HSE06 on r²SCAN geometries predicts that an In atom (bonded to 6 O; 3.91 Å from the defect) (the higher in coupling of 2 such) at an O vacancy holding one H (charge -1; as H on metal; the missing O was bonded to 2 In and 2 Zn; nearest metals In at 2.0 Å, Zn at 2.0 Å, In at 2.5 Å, Zn at 2.8 Å and Ga at 3.6 Å) in InGaZnO4 (amorphous) (remark: such values missed their lab check, which had only other elements; a learned potential made the glass; it may ionize in a larger cell; metals trap two of the electrons, and in HSE06 such forms are almost never as stable as charge +1) has a quadrupole coupling constant C_Q of ¹¹⁵In of 326 MHz.